First-principles data

At the GAM level, orthorhombic barium gold tin telluride BaAu2SnTe4 in I222 (remark: doubtful: it relaxed to a cell whose proportions differ from the given one's by over 8%) shows a lowest optical phonon at the zone centre (negative if imaginary) of 21.46 cm⁻¹.
According to PET-OMat-S (machine-learned potential), rhombohedral cobalt aluminum oxide CoAlO3 in R-3 (at the lattice parameters of TiAlO3) (remark: without LO-TO splitting) has a top optical phonon of 556 cm-1.
According to TASK, tetragonal copper indium gallium selenide Cu2InGaSe4 in I-4 has a calculated smallest direct gap of 0.749 eV.
At the DFT (r2SCAN) level, cubic Sr3PBr3 in Pm-3m (at the lattice parameters of Ca3PBr3) (remark: doubtful: two programs disagree under PBEsol) shows a long-wavelength refractive index (mean over directions) of 2.176.
At the DFT (r2SCAN) level, Co3Ni2 in C2/m shows a lowest optical phonon at the zone centre (negative if imaginary) of 186.4 cm⁻¹.
At the DFT (LDA) level, rhombohedral lithium tin bromide Li2SnBr6 in R-3 (under 4 GPa) shows a calculated smallest direct gap of 1.922 eV.
At the DFT (r2SCAN) level, Hg4SSeTe2 in R3m (on the lattice of Cd4SSeTe2) shows a density of states within about 0.2 eV of the Fermi level of 0.048 states/eV per atom.
At the PBEsol+DMFT level, RhCu5 in P4/mmm shows a calculated band gap of 0.0 eV.
According to Stillinger-Weber (force field), trigonal Zn2Hg2SeTe3 in P3m1 (-2.4% (10-10) biaxial strain) has a volume of 29 Å³/atom.
According to DFT (r2SCAN), tetragonal Ba2Ca4P2SbAs in I4mm has a hole mass (harmonic mean over directions) of 1.730 m_e, a highest zone-centre vibration of the computed cell of 318.1 cm⁻¹ and an energy of mixing from BaCa2PSb and BaCa2PAs in the P4mm structure of 1.482 meV/atom.
At the hybrid DFT (HSE06) level, Nb4Cu in Fmmm shows a density of states within about 0.2 eV of the Fermi level of 0.722 states/eV per atom.
According to r2SCAN-L, orthorhombic Sn3SiGe4 in Amm2 (+0.5% (100) biaxial strain) has a density of states within about 0.2 eV of the Fermi level of 0.059 states/eV per atom.
According to DFT (r2SCAN), Be4Te3Se in Amm2 has a density of 4.642 g/cm³, a mean distance to the nearest neighbour of 2.349 Å, a lattice constant a of 3.930 Å, a lattice constant b of 9.631 Å, a lattice constant c of 9.409 Å and a mean distance from Se to its 4 nearest neighbours of 2.298 Å.
At the DFT-PBEsol level, cubic mercury lead selenide HgPb3Se4 in P-43m shows a volume of 36 Å³/atom.
At the r2SCAN+D3(BJ) level, trigonal KGeO6I in P312 shows a calculated band gap of 3.5 eV.
According to hybrid DFT (HSE06), tetragonal Cs2Na2SeIBr in I4mm has a calculated smallest direct gap of 3.273 eV.
According to HSE06+D3(BJ), rhombohedral yttrium germanide Y3Ge2 in R-3m has a calculated band gap of 0.0 eV.
According to DFT (r2SCAN), cubic rubidium magnesium chloride RbMgCl3 in Pm-3m has a static permittivity of 8.
According to PET-OMat-S (machine-learned potential), trigonal scandium indium gallium nitride Sc3In2GaN6 in P3m1 has a shear modulus (Hill average) of 51.00 GPa, a Young's modulus (Hill average) of 135.5 GPa, an elastic constant C11 of 214.7 GPa, an elastic constant C12 of 102.5 GPa, an elastic constant C13 of 98.46 GPa and an elastic constant C33 of 166.4 GPa.
At the DFT (LDA) level, TiNiCuAl in F-43m (at 12 GPa) shows a volume of 12 Å³/atom.
At the DFT (LDA) level, CsRbPtH2 in R3m (remark: without LO-TO splitting) shows a top optical phonon of 2060 cm-1.
At the WC level, MoRuNi2 in I4/mmm shows a volume of 12 Å³/atom.
According to DFT-PBEsol, orthorhombic In2Al2PSb3 in Pmm2 has a hole mass (harmonic mean over directions) of 0.093 m_e, a shear modulus (Hill average) of 26.47 GPa, a Young's modulus (Hill average) of 68.17 GPa, a Poisson's ratio (Hill average) of 0.287 and a Vickers hardness (empirical estimate) of 3.998 GPa.
According to DFT-PBEsol, monoclinic BaGeS2 in Pm has a shear modulus (Hill average) of 24.31 GPa, a Young's modulus (Hill average) of 61.57 GPa, a Poisson's ratio (Hill average) of 0.267, a longitudinal speed of sound in a polycrystal of 4.128 km/s and a transverse speed of sound in a polycrystal of 2.329 km/s.
At the DFT-PBEsol level, orthorhombic zinc gallium germanide Zn4GaGe in Pmmm shows a volume of 16 Å³/atom.
According to DFT-PBEsol, monoclinic Sc6Bi2SbS3 in C2/m has a lowest optical phonon at the zone centre (negative if imaginary) of 70.12 cm⁻¹.
At the EAM (force field) level, tetragonal Pt-Ag-Cu compound PtAgCu6 in P4/mmm shows a shear modulus (Hill average) of 30.03 GPa, a Young's modulus (Hill average) of 81.55 GPa, an elastic constant C11 of 110.5 GPa, an elastic constant C12 of 91.73 GPa, an elastic constant C13 of 83.46 GPa and an elastic constant C33 of 122.0 GPa.
At the PET-OMAD-S+D3(BJ) (machine-learned potential) level, beta-PtO2 in Pnnm (-1.5% uniaxial strain along [001]) shows an energy relative to the unstrained cell of 2.483 meV/atom and a uniaxial stress, positive in tension of -5.116 GPa.
According to DFT-PBEsol, tetragonal Hf-Ga-Bi compound Hf2GaBi3 in P-4m2 (under 3 GPa) has a volume of 23 Å³/atom.
At the AM05+U level, cubic gadolinium scandium oxide Gd3ScO in Pm-3m (under 1.5 GPa) (remark: not the ground state) shows a density of states within about 0.2 eV of the Fermi level of 0.913 states/eV per atom, a spin polarisation near the Fermi level of -15.92 % and a largest spin moment on one atom of 7.004 μB.
At the DFT (r2SCAN) level, tetragonal RbAg2H2F in I4/mmm (at the lattice parameters of RbK2H2F) (remark: without LO-TO splitting) shows a top optical phonon of 1647 cm-1.
According to PBEsol+D3, Mg2Zn2Se3Te in Cm has an energy of mixing from Zn4Se3Te and Mg4Se3Te in the Cm structure of 35.79 meV/atom.